Q: What does r2SCAN meta-GGA give for an Al-on-In substitution (Al_In) in PdZnIn4 (space group #123) (1 in every 16 substituted)?
A: The lattice constant a is 4.531 Å, the lattice constant c is 6.443 Å, the mean distance from the doped site to its 10 nearest neighbours is 2.991 Å and the change in volume per atom is -1.460 %.

Task: estimate the HSE06 hybrid DFT result for a neutral H interstitial in Y2ZnAl (space group P4/mmm) (32-atom cell).
Answer: density of states within about 0.4 eV of the Fermi level 0.429 states/eV per atom

Task: estimate the DFT-LDA result for Cs2Cd2OSe2 (space group C2/m).
Answer: electron effective mass 0.20 electron masses

Task: estimate the HSE06 hybrid DFT result for a (11-20)-oriented surface of Sn2Ge3Se2Te3 (space group #160) (t_film = 8.3 Å).
Answer: ionization energy 5.00 eV